First-principles data

We ran r2SCAN+D3(BJ)-ATM on zinc-blende AlAs [F-43m] and found that its computed largest eigenvalue gap in the neighborhood of the Fermi level is 1.793 eV and its computed electronic gap between occupied and empty levels is 1.793 eV. As measured, it has a band gap of 2.16 eV (298 K).
We ran DFT (PBEsol) on Ge substituting for C (next to 1 H) in LiC2HO2 [P-1] (1 in 12) and found that its computed largest eigenvalue gap in the neighborhood of the Fermi level is 1.706 eV and its computed electronic gap between occupied and empty levels is 1.706 eV.
We ran rev-vdW-DF2 on N-site S (next to 2 Mg and 2 Ta) in MgTa2N4 [Cmcm] (substituted fraction x = 1/24) and found that its computed largest eigenvalue gap in the neighborhood of the Fermi level is 0.521 eV and its computed electronic gap between occupied and empty levels is 0.000 eV.
When neutral interstitial H in Tl2HgSiTe4 [I-42m] (32-site supercell) is calculated with HSE06 hybrid DFT, the computed largest eigenvalue gap in the neighborhood of the Fermi level is 0.377 eV, the computed electronic gap between occupied and empty levels is 0.377 eV, the net μ_spin per cell is 1 μB and the maximum site-projected spin moment is 0.199 μB.
We ran HSE06 hybrid DFT on Al6NP4As [Pm] and found that its computed largest eigenvalue gap in the neighborhood of the Fermi level is 0.921 eV and its computed electronic gap between occupied and empty levels is 0.921 eV.
When GaPO2S2 [P1] is calculated with DFT (PBEsol), the computed largest eigenvalue gap in the neighborhood of the Fermi level is 2.918 eV and the computed electronic gap between occupied and empty levels is 2.918 eV.
We ran HSE06 hybrid DFT on BaCaTe4 [P4/nbm] and found that its computed largest eigenvalue gap in the neighborhood of the Fermi level is 0.915 eV and its computed electronic gap between occupied and empty levels is 0.915 eV.
When BeP2 [C2/c] is calculated with HSE06 hybrid DFT, the computed largest eigenvalue gap in the neighborhood of the Fermi level is 1.599 eV and the computed electronic gap between occupied and empty levels is 1.599 eV.
We ran MS-B86bl on Hf substituting for V in CoVO4 [C2/m] (1 in 6) (remark: doubtful) and found that its computed largest eigenvalue gap in the neighborhood of the Fermi level is 0.563 eV.
When a neutral Ag vacancy defect (site 1 of 2) in AgH2SO5 [P-1] (36-site supercell) is calculated with r2SCAN+D3(BJ)-ATM (remark: doubtful: the cells may be in different spin or electronic states, so their differences needn't come from the stated change), the computed largest eigenvalue gap in the neighborhood of the Fermi level is 4.156 eV.
When ordered In0.625Al0.375N [Pm] is calculated with HSE06 hybrid DFT, the computed largest eigenvalue gap in the neighborhood of the Fermi level is 1.917 eV and the computed electronic gap between occupied and empty levels is 1.917 eV.
When Ca5P3H [P63/mcm] is calculated with PBE0, the computed largest eigenvalue gap in the neighborhood of the Fermi level is 2.005 eV and the computed electronic gap between occupied and empty levels is 2.005 eV.